{"formula": "anatase-phase TiO2 in which 1 Zn and 1 W replace Ti atoms in a cell of 16 formula units", "case": "stress-free, lowest-energy arrangement identified", "xc": "HSE06 on r²SCAN+rVV10 geometries", "remark": "the same calculation in r2SCAN+rVV10 missed its lab check; these methods wrongly put other TiO2 phases below rutile", "energy relative to the rutile phase [meV per formula unit]": -57.8}
{"formula": "In-doped anatase TiO2 with 1 In on the Ti sublattice and 1 Li at interstitial sites per 16 f.u.", "case": "stress-free, lowest-energy arrangement identified", "xc": "r²SCAN+rVV10", "remark": "this method missed its lab check; the rutile cell can't hold a distortion that may lower it; these methods wrongly put other TiO2 phases below rutile", "energy relative to the rutile phase [meV per formula unit]": -2.9}
{"formula": "anatase TiO2 with 1 Sc for Ti and 1 Sb for Ti in 16 formula units", "case": "lowest arrangement found, stress-free", "xc": "r²SCAN+rVV10", "remark": "this method missed its lab check; these methods wrongly put other TiO2 phases below rutile", "energy relative to the rutile phase [meV per formula unit]": 20.3}
{"formula": "Ti-site co-substituted α-PbO2-type TiO2 (1 Sc + 1 V, 16-f.u. cell)", "case": "stress-free, lowest-energy arrangement identified", "xc": "HSE06 on r²SCAN+rVV10 geometries", "remark": "the same calculation in r2SCAN+rVV10 missed its lab check; these methods wrongly put other TiO2 phases below rutile; the α-PbO2-type cell's phonons weren't tested", "energy relative to the rutile phase [meV per formula unit]": -12.2}
{"formula": "α-PbO2-type TiO2 with 2 Mg for Ti and 4 Sb for Ti in 12 formula units", "case": "lowest arrangement found, stress-free", "xc": "HSE06 on r²SCAN+rVV10 geometries", "remark": "the same calculation in r2SCAN+rVV10 missed its lab check; these methods wrongly put other TiO2 phases below rutile; the α-PbO2-type cell's phonons weren't tested", "energy relative to the rutile phase [meV per formula unit]": 30.4}
{"formula": "anatase-phase TiO2 in which 1 Dy and 1 Ta replace Ti atoms in a cell of 16 formula units", "case": "stress-free, lowest-energy arrangement identified", "xc": "PBEsol", "remark": "the same calculation in r2SCAN+rVV10 missed its lab check; the rutile cell can't hold a distortion that may lower it; these methods wrongly put other TiO2 phases below rutile", "energy relative to the rutile phase [meV per formula unit]": -52.2}
{"formula": "Ti-site co-substituted α-PbO2-type TiO2 (1 Bi + 1 Ta, 16-f.u. cell)", "case": "stress-free, lowest-energy arrangement identified", "xc": "PBEsol", "remark": "the same calculation in r2SCAN+rVV10 missed its lab check; the rutile cell can't hold a distortion that may lower it; these methods wrongly put other TiO2 phases below rutile; the α-PbO2-type cell's phonons weren't tested", "energy relative to the rutile phase [meV per formula unit]": -40.3}
{"formula": "Gd-doped anatase TiO2 with 1 Gd on the Ti sublattice and 1 H at interstitial sites per 16 f.u.", "case": "stress-free, lowest-energy arrangement identified", "xc": "LDA", "remark": "the same calculation in r2SCAN+rVV10 missed its lab check; the rutile cell can't hold a distortion that may lower it; these methods wrongly put other TiO2 phases below rutile", "energy relative to the rutile phase [meV per formula unit]": -20.8}
{"formula": "anatase TiO2 with 1 Lu for Ti and 1 interstitial H in 16 formula units", "case": "lowest arrangement found, stress-free", "xc": "HSE06 on r²SCAN+rVV10 geometries", "remark": "the same calculation in r2SCAN+rVV10 missed its lab check; the rutile cell can't hold a distortion that may lower it; these methods wrongly put other TiO2 phases below rutile", "energy relative to the rutile phase [meV per formula unit]": -79.8}
{"formula": "anatase-phase TiO2 in which 3 P and 1 Li replace Ti atoms in a cell of 16 formula units", "case": "stress-free, lowest-energy arrangement identified", "xc": "LDA", "remark": "the same calculation in r2SCAN+rVV10 missed its lab check; the rutile cell can't hold a distortion that may lower it; these methods wrongly put other TiO2 phases below rutile", "energy relative to the rutile phase [meV per formula unit]": 6.6}